Calculated properties

HSE06 + spin-orbit coupling predicts that holes in Pd3V2S8 (space group P-3m1) has a Seebeck coefficient at 300 K (doping 1e+18 per cm³) of 636 μV/K, a Seebeck coefficient at 300 K (doping 1e+19 per cm³) of 438 μV/K, a Seebeck coefficient at 300 K (doping 1e+20 per cm³) of 244 μV/K and a Seebeck coefficient at 300 K (doping 1e+21 per cm³) of 77 μV/K. r2SCAN predicts that MgHfN2 (space group Pnma, orthorhombic) (remark: without LO-TO splitting) has a top optical phonon of 751 cm-1. r²SCAN+rVV10 gives ZrOTe (space group P4/nmm) (at 600 K) a frequency below which heat is carried (50%) of 59 cm-1 and a frequency below which heat is carried (90%) of 414 cm-1. r²SCAN + spin-orbit coupling gives holes in GaSiTe (space group R-3m, rhombohedral) (remark: The undoped crystal's own electrons and holes change the coefficient by 10 μV/K or more up to 10¹⁸ per cm³ at 900 K, and the second set's often at heavier doping and lower temperature too. Those values hang on the gap, and on giving electrons and holes the same relaxation time. r2SCAN usually makes a gap too narrow. HSE06 gives these bands a gap of 1.08 eV) a Seebeck coefficient at 300 K (doping 1e+18 per cm³) of 356 μV/K, a Seebeck coefficient at 300 K (doping 1e+19 per cm³) of 173 μV/K and a Seebeck coefficient at 300 K (doping 1e+20 per cm³) of 55 μV/K. r²SCAN+rVV10 gives AgIn5S8 (space group P-42m, tetragonal) a mean on site force constant (Ag) of 48 N/m, a mean on site force constant (In) of 161 N/m and a mean on site force constant (S) of 130 N/m. r2SCAN gives Li(H2SeO3)(HSeO3) (space group Pc) a rms displacement along one axis at 0 K (Li) of 0.094 Å, a rms displacement along one axis at 0 K (H) of 0.128 Å, a rms displacement along one axis at 0 K (Se) of 0.043 Å and a rms displacement along one axis at 0 K (O) of 0.068 Å. r²SCAN + spin-orbit coupling predicts that holes in AgB4O6F (space group C2) (remark: The holes are so heavy that they may hop rather than move in bands, which the calculation assumes) has a Seebeck coefficient at 300 K (doping 1e+18 per cm³) of 816 μV/K, a Seebeck coefficient at 300 K (doping 1e+19 per cm³) of 617 μV/K, a Seebeck coefficient at 300 K (doping 1e+20 per cm³) of 419 μV/K and a Seebeck coefficient at 300 K (doping 1e+21 per cm³) of 220 μV/K. HSE06 + spin-orbit coupling gives indium nitride (space group F-43m, cubic) a undoped carriers of each sign (300 K) of 5e+14 per cm³, a undoped carriers of each sign (600 K) of 1.6e+17 per cm³ and a undoped carriers of each sign (900 K) of 1.4e+18 per cm³. HSE06 + spin-orbit coupling gives holes in PtP2S6 (space group C2, monoclinic) a Seebeck coefficient at 300 K (doping 1e+18 per cm³) of 542 μV/K, a Seebeck coefficient at 300 K (doping 1e+19 per cm³) of 346 μV/K, a Seebeck coefficient at 300 K (doping 1e+20 per cm³) of 173 μV/K and a Seebeck coefficient at 300 K (doping 1e+21 per cm³) of 73 μV/K. HSE06 predicts that Ni2InSbO6 (space group R3) has an electronic permittivity of 4.26, a refractive index of 2.06, a birefringence of 0.023, a reflectance below the gap of 0.121 and an electronic polarisability of 13.8 Å³ per formula unit. r²SCAN+U predicts that AgMgCrF6 (space group P-31c, trigonal) (at 300 K) has a cubic forces at classical thermal displacements percent of harmonic of 19, a four phonon percent of heat carrying phonons scattering of 15 and a tunnelling percent of conductivity of 14. r2SCAN gives Al2MoO6 (space group P42/mnm) a static permittivity of 25.1.